| compound | symmetry | case | theory | remark | result |
|---|---|---|---|---|---|
| organosilica glass (SiCOH) with equimolar CH3 and Si (model composition Si$_{22}$C$_{22}$O$_{33}$H$_{66}$) | - | reaction Si-CH3 + HCl → Si-Cl + CH4 of one molecule with one Si-CH3 bond, at one 1.85 Å Si–C linkage selected for a low-energy saddle point, target Si bonded to 2 O and 2 C, leaving C to 3 H and 1 Si, with Si–C–X angles of 111°, 111° and 113° | r²SCAN+rVV10 | barely checked against measurements; the glass is a bond-switching model; probably about 0.2 eV too low, to judge by coupled cluster on molecules | barrier height ΔE‡ relative to the infinitely separated molecule and glass 1.15 eV; activation energy relative to the molecule's lowest-energy state next to the bond 1.50 eV |
| SiO$_{2}$ on pseudomorphic Si$_{0.75}$Ge$_{0.25}$(110) with the in-plane lattice constant of Si | - | Si dangling bond (backed by three Si, a centre of the Pb family) near the interface, 0.7 Å into the Si0.75Ge0.25 from interface 2, total charge 0, reaction: Si• + H2 → Si-H + H | r²SCAN + harmonic transition-state theory | one path at one site in one model; the released atom ends up bonded, not free; only H's modes are counted; no tunnelling; the same calculation in HSE06 missed its lab check | KIE (k$_{H}$/k$_{D}$) of the forward reaction at 125 °C 5.1; KIE (k$_{H}$/k$_{D}$) of the forward reaction at 400 °C 3.0; KIE (k$_{H}$/k$_{D}$) of the reverse reaction at 125 °C 2.9; KIE (k$_{H}$/k$_{D}$) of the reverse reaction at 400 °C 1.9 |
| Si(100)-(2×1):H with one H per dimer atom | - | (benzene)(1,3-cyclohexadiene)ruthenium adsorbed, cell footprint 1.18 nm², gas pressure set to 10 Pa | transition-state theory on HSE06-D3(BJ)//r²SCAN+rVV10 | not checked against measurements | log10 of the equilibrium fractional coverage by the intact molecule at 250 °C, ignoring reactions -7.3 |
| the gas-phase dissociation Re(NH2) → Re + NH2 | - | - | PBE0-D3(BJ)//ωB97X-D3(BJ) | not checked against measurements | BDE at 0 K 2.74 eV |
| loss of Br⁻ from HOBr on gas-phase electron attachment to leave neutral OH | - | - | PBE0-D3(BJ)//ωB97X-D3(BJ) | not checked against measurements | thermochemical threshold at 0 K -1.22 eV |
| α-Al2O3 | R-3c | interstitial H next to interstitial H, charge -1, spin 1/2, about C1 symmetry, nucleus: Al with 6 O at 1.87 to 2.00 Å and 1 H at 1.91 Å, 1.91 Å from the atom with the most spin | r²SCAN on HSE06 geometries | this charge is never the stable one; the isotropic part lacks core polarization | ²⁷Al isotropic hyperfine coupling constant -28.7 MHz; axial part b of the aluminum-27 hyperfine interaction (A∥ = A$_{iso}$ + 2b) 3.00 MHz |
| a-SiO$_{2}$ (F coverage: 4.1 nm⁻²) | - | reaction HfCp(NMe2)3 → Hf(C5H5)(NMe2)2* + NMe2* (opening one of the surface's Si-O bonds; HfCp(NMe2)3 = (cyclopentadienyl)tris(dimethylamido)hafnium), surface cell area 1.45 nm² | HSE06-D3(BJ)//r²SCAN+rVV10 | r2SCAN+rVV10 missed its lab check on barriers; one patch of a glass that a learned potential made; the slab has a lower form | barrier height measured from the adsorbed state 0.00 eV; transition-state energy relative to the separated reactants -0.90 eV |
| dissociation of adsorbed SiBrCl$_{3}$ into SiCl$_{3}$* and Br* on Si-terminated C54 TiSi$_{2}$(111) | - | - | RPBE//rev-vdW-DF2 | the reactant is unbound in this method, so this means little | activation energy from the adsorbed reactant 0.71 eV |
| amorphous GaZnO_x (Ga/Zn = 1/1) | - | Ga atom (bonded to 4 O; 2.46 Å from the defect) at interstitial H (charge -1; as H on metal; nearest metals Zn at 1.7 Å, Zn at 1.8 Å, Ga at 2.5 Å, Zn at 3.1 Å and Ga at 3.3 Å) | r²SCAN | such values missed their lab check; a learned potential made the glass; usually not the lowest form at this charge | C_Q (e²qQ/h) of ⁷¹Ga 11.4 MHz; quadrupolar asymmetry parameter η$_{Q}$ 0.83 |
| elementary step SiClI* + * → SiCl* + I* on CoSi$_{2}$(111) with Si termination | - | - | harmonic transition-state theory on r²SCAN+rVV10//rev-vdW-DF2 | the same calculation in rev-vdW-DF2 missed its lab check on barriers; the saddle has no imaginary mode on a rigid slab | log10(k$_{1}$/s⁻¹), forward step, T = 200 °C 10.3; log10(k$_{1}$/s⁻¹), forward step, T = 300 °C 10.8; log10(k$_{1}$/s⁻¹), forward step, T = 400 °C 11.1; log10 of the reverse rate coefficient in s⁻¹ per surface site at 300 °C, for unit coverages of the reacting species 5.0 |
| polar Pca2₁ phase of Hf$_{0.5}$Zr$_{0.5}$O$_{2}$ with 6.25 cat.% Y and 6.25 cat.% Ta | - | zero external stress, single Hf$_{14}$Zr$_{14}$Y$_{2}$Ta$_{2}$O$_{64}$ SQS cell, concerted ferroelectric switching via tetragonal geometry | r²SCAN | not checked against measurements | polarization reversal barrier 51.5 meV per formula unit; ΔE(reversed − initial), same dopant site occupancy -4.1 meV per formula unit; P$_{sp}$ (half the switching charge along c) 51.0 μC/cm2 |
| gaseous W(CO)(NH3) | - | name: ammine(carbonyl)tungsten | B2GP-PLYP-D3(BJ)//ωB97X-D3(BJ) | not checked against measurements | IE_v 5.84 eV; adiabatic ionisation potential (AIP) 5.82 eV; vertical electron affinity (VEA) 0.23 eV; EA (adiabatic) 0.46 eV; anion vertical detachment energy 0.56 eV |
| C_i at the CoSi$_{2}$(111)/3C-SiC(111) CSL interface (both surfaces Si-terminated) | - | most favorable segregation site, 1 solute per 1.10 nm², supercell with 9:13 surface cells, rotation angle 13.9°, in-plane strains in SiC of 1.5% and 1.5% | r²SCAN | an idealized interface, with no sites tried inside the SiC | nearest Si neighbour distance from the C solute 1.82 angstrom; nearest Co neighbour distance from the C solute 2.02 angstrom; atoms-in-molecules (AIM) charge of the C solute atom -2.37 e; V$_{Voronoi}$ of the C solute 9.2 Å3 |
| N solute at the Σ9 (221)[1-10] STGB in fcc Cu | - | interstitial dopant, areal concentration 1.3×10¹⁸ m⁻² | PBEsol + Landauer transport | the same calculation in r2SCAN missed its lab check on pure metals' clean boundaries; may not be converged | added area-specific resistance vs. the undoped boundary 0.15 fΩ m²; specific resistance (resistance × area) 0.395 fΩ m²; average probability of electron reflection 31.1 %; Landauer conductance per unit area 0.7858 ×10¹⁵ S/m² |
| aqueous cleavage of the Si-N bond of Si(NH2)-NH at a corner of the cage Si4(NH)6, whose other corners bear H (a cluster model of silicon nitride) by acid hydrolysis with H3O⁺ | - | 3 additional explicit water molecules, 1 M etchant, associative mechanism | ωB97M-V/SMD//B3LYP-D4 | this method missed its lab check | free energy of the pre-reaction complex with respect to the isolated reactants at 25 °C -17.0 kJ mol⁻¹; G$_{rel}$ of the 1st TS (forming Si–O bond, 25 °C, zero at separated reactants) -4.7 kJ mol⁻¹; ΔG$_{IM}$ relative to the sum of the isolated reactants (adduct intermediate, T = 25 °C) -16.9 kJ mol⁻¹; G(TS2) − G(separated reactants) for the Si–N bond-breaking step at 25 °C -10.7 kJ mol⁻¹; ΔG$_{PC}$ relative to isolated reactants (T = 25 °C) -146.2 kJ mol⁻¹ |
| gas-phase ligand exchange Ir(MeCp)(cod) + AlH3 → IrH(cod) + AlH2(MeCp) | - | cod: 1,5-cyclooctadiene | ωB97X-D3(BJ) | - | relative entropy ΔS of the singlet TS in step 1 of 2 at 298 K and 1 bar (separated reactants as zero) -164.0 J/(mol K); zero-point correction to the barrier measured from the separated reactants for step 1 of 2 on the singlet pathway 6.4 kJ mol⁻¹ |
| boron-doped wurtzite GaN (4.17% of cation sites) | - | uniform switching path through layered-hexagonal, (0001) film, ε$_{biax}$ = -2%, one quasirandom Ga$_{46}$B$_{2}$N$_{48}$ cell | HSE06 on r²SCAN+rVV10 geometries | not checked against measurements | polarization reversal barrier 615.9 meV per formula unit |
| monoclinic P21/c HfO$_{2}$(110) | - | bare, lowest termination found | r²SCAN+rVV10 | not checked against measurements | surface energy 1.90 J/m² |
| hydrogenated amorphous silicon carbonitride (SiCN:H) with 21% H (modelled as Si46N32C26H28) | - | reaction Si-H + H2O → Si-OH + H2 of one molecule with one Si-H bond, at one 1.49 Å bond picked for a low transition state and for a low product, with the attacked Si bonded to 1 H and 3 N, and the leaving H to 1 Si | transition-state theory on r²SCAN+rVV10 | not checked against measurements; the glass is a bond-switching model; this glass's gap and easiest reactions may be those of defects; may be several orders of magnitude too high; no tunnelling or back reaction | log10 of the rate constant in s⁻¹ from the pre-reaction complex at 25 °C -10.9; common logarithm of the rate per bond in s⁻¹ at sorption equilibrium with 1 bar of gas at 25 °C -10.9 |
| polar orthorhombic HfO$_{2}$ (space group 29) with cation-site Fe at 12.5% and compensating O vacancies on 3.12% of the O sublattice | - | 0 GPa, Hf$_{28}$Fe$_{4}$O$_{62}$ quasirandom supercell, single configuration | r²SCAN+rVV10 | - | average Bader charge of Fe 1.87 e; average Bader charge of Hf 2.72 e; average Bader charge of O -1.35 e |
| free film of rock salt (Fm-3m) AlN | - | bare, from bulk and surface energies alone | r²SCAN on r²SCAN+rVV10 geometries | the same calculation in r2SCAN+rVV10 missed its lab check; rough under about 2 nm | thickness below which it is more stable than the wurtzite (P63mc) phase (at that phase's density) 0.71 nm |
| reaction Ti(N(CH3)2)* + H* → Ti* + HN(CH3)2* on Al-terminated γ-TiAl(110) | - | - | harmonic transition-state theory on r²SCAN+rVV10//rev-vdW-DF2 | the same calculation in rev-vdW-DF2 missed its lab check on barriers; the energy of spin polarization is rev-vdW-DF2's; the saddle is only one stage's, and another may be higher; DFT didn't follow the whole path; the slab's lower magnetic state isn't used | base-10 logarithm of the per-site forward rate constant in s⁻¹ at 200 °C and unit coverages -4.1; base-10 logarithm of the per-site forward rate constant in s⁻¹ at 300 °C and unit coverages -1.1; base-10 logarithm of the per-site forward rate constant in s⁻¹ at 400 °C and unit coverages 1.1; log10 of the reverse rate coefficient in s⁻¹ per surface site at 300 °C, for unit coverages of the reacting species 9.3 |
| amorphous InZnO_x (In/Zn = 1/1) | - | O atom (bonded to 3 In at 2.06 to 2.14 Å), pristine structure from quench run 2 | HSE06 on r²SCAN geometries | such values missed their lab check; a learned potential made the glass | ¹⁷O NMR quadrupolar coupling parameter C_Q 5.18 MHz |
| the gas-phase dissociative ionization e⁻ + Si2H5(NiPr2) → NiPr2⁺ (rearranged) + Si2H5 + 2 e⁻ | - | parent molecule: (diisopropylamino)disilane | r²SCAN-D4//ωB97X-D3(BJ) | not checked against measurements | thermochemical threshold at 0 K 8.51 eV |
| gaseous As(NHMe)2 | - | name: bis(methylamido)arsenic | ωB97M-V//ωB97X-D3(BJ) | not checked against measurements | EA (adiabatic) 0.81 eV |
| short-circuited W(110)/Hf$_{0.5}$Zr$_{0.5}$O$_{2}$(001)/W(110) capacitor with a polar Pca2_1 film | - | 8 cation planes thick, ordered alloy, at +2% biaxial strain, bcc W strained to fit the film, abrupt single-domain model, polarization counted from cubic fluorite, planes counted from the interface that the polarization points away from | r²SCAN+rVV10 | not checked against measurements | mean cation Bader charge q$_{Bader}$ in cation plane 7 2.66 e; mean cation Bader charge q$_{Bader}$ in cation plane 8 2.29 e |
| porous OSG low-k dielectric (SiCOH) with Si:CH3 = 3:2 (represented by Si$_{27}$C$_{18}$O$_{45}$H$_{54}$) | - | reaction Si-CH3 + HCl → Si-Cl + CH4 of one molecule with one Si-CH3 bond, at one 1.84 Å bond picked for a low transition state, with the attacked Si bonded to O at 1.62, O at 1.62, O at 1.63 and C at 1.84 Å, and the leaving C to 3 H and 1 Si at angles of 111°, 111° and 112° to the bond | transition-state theory on r²SCAN+rVV10 | not checked against measurements; the glass is a bond-switching model; no tunnelling or back reaction | base-10 logarithm of the ZPE-inclusive rate prefactor in s⁻¹ at 25 °C 11.9; log10 of the rate constant in s⁻¹ from the pre-reaction complex at 400 °C -1.8; common logarithm of the rate per bond in s⁻¹ at sorption equilibrium with 1 bar of gas at 400 °C -5.8; base-10 logarithm of the ZPE-inclusive rate prefactor in s⁻¹ at 400 °C 11.9; log10 of the rate constant in s⁻¹ from the pre-reaction complex at 900 °C 4.0; common logarithm of the rate per bond in s⁻¹ at sorption equilibrium with 1 bar of gas at 900 °C -0.9 |
| Si$_{0.5}$Ge$_{0.5}$(100)-(2×1):H surface (initially one H per dimer atom) with HCl added at a coverage of 4.9 nm⁻² | - | recoil ejection of SiCl3 from the surface, surface-normal impulse toward the vacuum on all of SiCl$_{3}$, linked to the slab by 1 Si–Ge bond, its Si located 1.18 Å below the uppermost atom, 1.22 nm² cell at 0 K | r²SCAN | not checked against measurements | frozen-fragment dissociation energy for loss of neutral SiCl$_{3}$ 2.74 eV |
| Bi7Cu4S12 | C2/m | r2SCAN structure, axes b < c < a | r²SCAN + Boltzmann transport with a constant relaxation time | this method missed its lab check on Hall coefficients for a constant mean free path; a component's sign depends on the scattering that is assumed; so anisotropic that a polycrystal's value can lie far from the mean | direction-averaged ordinary low-field Hall coefficient R$_{H}$ at 295 K (negative for electrons) -58.8 ×10⁻¹⁰ m³/C |
| isolated system of one neutral zinc atom and one neutral silver atom | - | lab energies for Zn on stationary Ag, classical scattering off the repulsive wall of the lowest electronic state found | scalar-relativistic r²SCAN | not checked against measurements | nuclear contribution to the stopping cross section at 161 eV 329 eV Å²; nuclear contribution to the stopping cross section at 482 eV 623 eV Å²; nuclear contribution to the stopping cross section at 1606 eV 1120 eV Å²; nuclear contribution to the stopping cross section at 4818 eV 1810 eV Å² |
| a 4-layer stack of InSe in AbbA BccB CaaC BccB stacking | - | sites lettered from the bottom, anions in capitals | LDA | not checked against measurements; the LDA lacks long-range dispersion | layer-layer binding energy per vdW interface 10.21 meV/Å² |
| cubic diamond (C) | - | $\mathrm{As_{i}}$ defect, q = +2, S = 1/2, no scattering by free electrons or holes | HSE06 (partly with r²SCAN force constants) + T-matrix and Boltzmann transport | the same calculation in r2SCAN missed its lab check on dopants that give free carriers; leaves out scattering by the defect's spin or reorientation; from a small supercell, whose images affect the defect strongly | concentration of defects at which the phonon thermal conductivity at room temperature falls by 10% 6.9e+17 per cm³; concentration of defects at which the phonon thermal conductivity at room temperature falls by 50% 1e+19 per cm³ |